PBEsol+U gives hexagonal Co2CO (P-6m2) a N(E) within ~0.2 eV of EF of 0.292 states/eV per atom, a ⟨vF⟩ of 3.728 10⁵ m/s, a spin polarization near the Fermi level of 22.55 % and a maximum spin magnetic moment on a single atom of 1.886 μ_B.

PBE gives rhombohedral SnTe (tin(II) telluride) (R-3m) (cell parameters taken from GeTe) (remark: doubtful) a N(E) within ~0.2 eV of EF of 0.117 states/eV per atom.

PBEsol gives rhombohedral Cu2F3 (R-3c) (cell parameters taken from Ag2F3) a N(E) within ~0.2 eV of EF of 0.964 states/eV per atom, a spin polarization near the Fermi level of -99.60 % and a maximum spin magnetic moment on a single atom of 0.414 μ_B.

rev-vdW-DF2 gives Ga2AsCl (Pmn21) (+1.12% shear strain between [001] and [010]) a N(E) within ~0.2 eV of EF of 0.054 states/eV per atom.

PBEsol gives δ-SnAu (P63/mmc) a N(E) within ~0.2 eV of EF of 0.317 states/eV per atom, a ⟨vF⟩ of 11.41 10⁵ m/s, a ħω_p (directional average) of 7.374 eV, an ωp (basal plane) of 7.592 eV, a Drude ħω_p (c-axis component) of 6.916 eV and a product of resistivity and electron mean free path, averaged over directions of 10.90 10⁻¹⁶ Ω m².

RPBE gives bcc titanium a N(E) within ~0.2 eV of EF of 2.436 states/eV per atom and a ⟨vF⟩ of 2.827 10⁵ m/s.

PBE predicts that SrCu2Ga (R-3m) has a N(E) within ~0.2 eV of EF of 0.468 states/eV per atom and a ⟨vF⟩ of 6.430 10⁵ m/s.

r²SCAN gives Ni6GeSi (P4/mmm) (-3.6% biaxial strain in the (001) plane) (remark: doubtful) a N(E) within ~0.2 eV of EF of 0.399 states/eV per atom.

PBEsol gives Fe2P-type Pt2Ge (P-62m) (+0.75% uniaxial strain along [1-100]) a N(E) within ~0.2 eV of EF of 0.221 states/eV per atom.

rVV10 predicts that rhombohedral WTaCN (R3m) has a N(E) within ~0.2 eV of EF of 0.313 states/eV per atom and a ⟨vF⟩ of 6.777 10⁵ m/s.

r2SCAN+D3(BJ) gives AlB3N3As (P3m1) (at 4 GPa) a N(E) within ~0.2 eV of EF of 0.196 states/eV per atom.

PBE gives cubic GaNiAs (F-43m) a N(E) within ~0.2 eV of EF of 0.316 states/eV per atom, a ⟨vF⟩ of 6.986 10⁵ m/s, a Voigt–Reuss–Hill shear modulus of 30.53 GPa, a Young's modulus E in the Hill approximation of 83.54 GPa, a single-crystal elastic constant C11 of 140.4 GPa and a single-crystal elastic constant C12 of 88.24 GPa.

TPSS gives hexagonal FeNi (P-6m2) (+4.5% [1-100]/[0001] shear strain) a N(E) within ~0.2 eV of EF of 0.840 states/eV per atom, a ⟨vF⟩ of 3.374 10⁵ m/s, a spin polarization near the Fermi level of -55.80 % and a maximum spin magnetic moment on a single atom of 2.458 μ_B. In the lab, unstrained Fe0.5Ni0.5 (alloy, Fm-3m) shows an ordered moment of 2.6 μB (for Fe, neutron diffraction and magnetometry).

PW91 predicts that trigonal W2N (ditungsten nitride) (P-31m) (cell parameters taken from Ta2N) (remark: doubtful) has a N(E) within ~0.2 eV of EF of 0.565 states/eV per atom.

LAK predicts that cubic vanadium monocarbide has a N(E) within ~0.2 eV of EF of 0.546 states/eV per atom and a ⟨vF⟩ of 4.872 10⁵ m/s.

LDA gives orthorhombic Al2WTi (Pmmm) a N(E) within ~0.2 eV of EF of 0.527 states/eV per atom and a ⟨vF⟩ of 4.158 10⁵ m/s.